compound & symmetry & case & functional & remark & magnetic moment per atom [μB per atom] \\
\hline
Ni3TeO6-type ScSbMn2O6 & - & - & HISS & not the ground state & 1.00 \\
CoIn & Pm-3m & on the lattice of RhIn & DFT (PBEsol) & - & 0.26 \\
BaCu3O4 & Cmmm & +4.5% uniaxial strain along [001], other dimensions held & DFT-LDA & - & 0.00 \\
ReO3-type TiF3 & - & - & r²SCAN+SOC & - & 0.25 \\
tetragonal LaEuPo2 & P4/mmm & under +0.75% shear between [001] and [100] & PBEsol+SOC & - & 1.75 \\
cubic Ba2CrSbO6 & Fm-3m & - & PBEsol+U & - & 0.30 \\
cubic MnFe2Ga & Fm-3m & - & DFT (PBEsol) & not the ground state & 0.51 \\
trigonal SrRuTeO6 & P312 & under 20 GPa pressure & TPSSh & - & 0.22 \\